First-principles data

r2SCAN+SOC gives rhombohedral BiVCl6 (bismuth vanadium chloride) (space group R-3, #148) a largest spin moment on one atom of 1.855 μB and a largest orbital moment on one atom, in size of 0.034 μB.
DD-r2SCANH predicts that orthorhombic Ge2N2O (space group Cmc21, #36) (+3.38% shear strain between [100] and [010]) has a calculated smallest direct gap of 5.586 eV.
LDA gives monoclinic Ti2Ta2Nb2C3 (titanium tantalum niobium carbide) (space group C2/m, #12) a density of states within about 0.2 eV of the Fermi level of 0.598 states/eV per atom.
BEEF-vdW predicts that trigonal Sc2H2ClBr3 (space group P3m1, #156) has a volume of 20.2 Å³/atom.
MS2 predicts that trigonal Ba3CaSn2O9 (barium calcium tin oxide) (space group P-3m1, #164) has a density of states within about 0.4 eV of the Fermi level of 0.797 states/eV per atom.
PET-MAD-S 1.6 (machine-learned potential) gives orthorhombic Mn2B (manganese boride) (space group Fddd, #70) (+1.2% shear strain between [001] and [100]) an energy relative to the unstrained cell of 0.648 meV/atom and a shear stress of 2.034 GPa.
rVV10 predicts that monoclinic Ta4ReTe10 (tantalum rhenium telluride) (space group Cm, #8) has a formation energy of -0.19 eV/atom.
LDA+U gives monoclinic CuNCO (space group Cm, #8) a mean electron effective mass of 1.56 m_e.
r2SCAN predicts that hexagonal CaZnSi (calcium zinc silicide) (space group P63/mmc, #194) (-2.25% biaxial strain in the (0001) plane, other dimensions held) has a mean distance to the nearest neighbour of 2.628 Å, a shortest distance from Zn to its first shell of neighbours of 2.369 Å and a longest distance from Zn to its first shell of neighbours of 2.369 Å.
SOGGA11-X gives trigonal InGa2Al3N6 (indium gallium aluminum nitride) (space group P3m1, #156) a volume of 11.6 Å³/atom.
PBEsol predicts that tetragonal Mg-Sc-Ta compound MgScTa (space group I4mm, #107) has a density of states within about 0.2 eV of the Fermi level of 0.598 states/eV per atom, a mean Fermi velocity of 2.732 10⁵ m/s, a shear modulus (Hill average) of 32.35 GPa, a Young's modulus (Hill average) of 85.18 GPa, an elastic constant C11 of 180.5 GPa and an elastic constant C12 of 18.92 GPa.
SevenNet-l3i5 (machine-learned potential) gives trigonal Nb3WC2N2 (space group P3m1, #156) a formation energy of -0.44 eV/atom.